First-principles data

Cd3Y (No. 63) | r2SCAN | Y 4d contribution to N(EF) in states per eV per Y atom 1.09 | Cd 4d contribution to N(EF) in states per eV per Cd atom 0.010
AuPt4Y2Ge3 (No. 115) | r2SCAN | Y 4d contribution to N(EF) in states per eV per Y atom 0.68 | Pt 5d contribution to N(EF) in states per eV per Pt atom 0.42 | Au 5d contribution to N(EF) in states per eV per Au atom 0.14 | Ge 4s contribution to N(EF) in states per eV per Ge atom 0.029 | Ge 4p contribution to N(EF) in states per eV per Ge atom 0.55
Al5NiTi (No. 123) | r2SCAN | Ti 3d contribution to N(EF) in states per eV per Ti atom 1.15 | Ni 3d contribution to N(EF) in states per eV per Ni atom 0.30 | Al 3p contribution to N(EF) in states per eV per Al atom 0.20
Al5Pt4Sr2 (No. 69) | r2SCAN | Sr 4d contribution to N(EF) in states per eV per Sr atom 0.32 | Pt 5d contribution to N(EF) in states per eV per Pt atom 0.18 | Al 3p contribution to N(EF) in states per eV per Al atom 0.35
Au3Pd2Ca4 (No. 164) | r2SCAN | Ca 3d contribution to N(EF) in states per eV per Ca atom 0.32 | Pd 4d contribution to N(EF) in states per eV per Pd atom 0.081 | Au 5d contribution to N(EF) in states per eV per Au atom 0.042
Rh2ScSr (No. 123) | r2SCAN | Sr 4d contribution to N(EF) in states per eV per Sr atom 0.38 | Sc 3d contribution to N(EF) in states per eV per Sc atom 0.26 | Rh 4d contribution to N(EF) in states per eV per Rh atom 0.34
Hf4GaN2 (Cmcm) | r2SCAN | Hf 5d contribution to N(EF) in states per eV per Hf atom 0.46 | Ga 4s contribution to N(EF) in states per eV per Ga atom 0.008 | Ga 4p contribution to N(EF) in states per eV per Ga atom 0.15 | N 2p contribution to N(EF) in states per eV per N atom 0.060
ordered Zr0.25Ti0.75Ir (No. 123) | r2SCAN | Zr 4d contribution to N(EF) in states per eV per Zr atom 0.52 | Ti 3d contribution to N(EF) in states per eV per Ti atom 0.62 | Ir 5d contribution to N(EF) in states per eV per Ir atom 0.24
SnScLa2 (No. 123) | r2SCAN | La 5d contribution to N(EF) in states per eV per La atom 1.13 | La 4f contribution to N(EF) in states per eV per La atom 0.17 | Sc 3d contribution to N(EF) in states per eV per Sc atom 1.56 | Sn 5s contribution to N(EF) in states per eV per Sn atom 0.016 | Sn 5p contribution to N(EF) in states per eV per Sn atom 0.36
Au6MgSc (No. 12) | r2SCAN | Sc 3d contribution to N(EF) in states per eV per Sc atom 0.89 | Au 5d contribution to N(EF) in states per eV per Au atom 0.082
Y6Mg9Co2 (Pnnm) | r2SCAN | Y 4d contribution to N(EF) in states per eV per Y atom 1.15 | Co 3d contribution to N(EF) in states per eV per Co atom 0.53
ZrLa7 (No. 225) | r2SCAN | La 5d contribution to N(EF) in states per eV per La atom 1.20 | La 4f contribution to N(EF) in states per eV per La atom 0.15 | Zr 4d contribution to N(EF) in states per eV per Zr atom 2.18
CaBi(AsO4)2 (I-4) | r2SCAN | Ca 3d contribution to N(EF) in states per eV per Ca atom 0.023 | Bi 6s contribution to N(EF) in states per eV per Bi atom 0.93 | Bi 6p contribution to N(EF) in states per eV per Bi atom 0.012 | As 4s contribution to N(EF) in states per eV per As atom 0.008 | As 4p contribution to N(EF) in states per eV per As atom 0.035 | O 2p contribution to N(EF) in states per eV per O atom 0.52
SnNi2Mg (No. 194) | r2SCAN | Ni 3d contribution to N(EF) in states per eV per Ni atom 0.58 | Sn 5s contribution to N(EF) in states per eV per Sn atom 0.038 | Sn 5p contribution to N(EF) in states per eV per Sn atom 0.40
ZnFeSc2 (No. 123) | r2SCAN | Sc 3d contribution to N(EF) in states per eV per Sc atom 0.78 | Fe 3d contribution to N(EF) in states per eV per Fe atom 1.32 | Zn 3d contribution to N(EF) in states per eV per Zn atom 0.014
MgNi (Pm-3m) | r2SCAN | Ni 3d contribution to N(EF) in states per eV per Ni atom 0.29